* InGaZnO₄ with an amorphous structure, In atom (bonded to 5 O; 3.31 Å from the defect) at an O vacancy holding two H (charge +2; as one H on metal and a hydroxyl; the missing O was bonded to 1 Ga and 3 Zn; nearest metals Zn at 1.8 Å, Zn at 1.9 Å, Zn at 2.7 Å, Ga at 3.1 Å and In at 3.4 Å): LAK on r2SCAN geometries (remark: such values missed their lab check, which had only other elements; a learned potential made the glass; the sign means little, as η is near 1) quadrupole coupling C_Q of ¹¹⁵In 95 MHz